r2SCAN on r2SCAN+rVV10 geometries run on bare m-HfO2(-111) surface, surface Hf atom (bonded to 6 O, and to Cl of the adsorbate; 1.4 Å below the adsorbate-free surface's top heavy atom) beside intact adsorbed Cl2, coverage 0.76 per nm² (remark: at best metastable, as a reacted form is lower) finished: ground-state QTAIM charge of Hf = 2.61 e, Bader charge on Hf in the core-hole state, including the charge of the hole = 2.74 e
r2SCAN molecular dynamics run on (0001) face of α-quartz SiO2, 9.7 geminal silanols per nm², modified by replacing OH with Cl (9.7 per nm²), recoil ejection of OSiCl3 from the surface, kick along the outward normal to the group OSiCl3 as a whole, which has 1 O-Si bond to the surface and whose O lies 2.95 Å below the highest atom, 1.44 nm² cell at 0 K, one trajectory after a recoil of 21.11 eV finished: local moment μ(OSiCl3) (within atomic spheres, t = 9.9 fs) = 0.00 μB, local moment μ(OSiCl3) (within atomic spheres, t = 20.25 fs) = 0.00 μB, local moment μ(OSiCl3) (within atomic spheres, t = 32.58 fs) = 0.00 μB, local moment μ(OSiCl3) (within atomic spheres, t = 45.79 fs) = 0.00 μB, local moment μ(OSiCl3) (within atomic spheres, t = 63.01 fs) = 0.00 μB, local moment μ(OSiCl3) (within atomic spheres, t = 82.93 fs) = 0.00 μB